Ga₂AlAsSb₂ [Imm2], point defect Sb_{As}[0], pure-element reservoirs, 30-atom supercell by SCAN (remark: doubtful: it includes the strain energy of another functional's geometry) -> defect formation energy 0.27 eV
thenardite-type disilver sulfate, (010) facet, 14.2 Å thick layer by r2SCAN -> ionisation energy 6.34 eV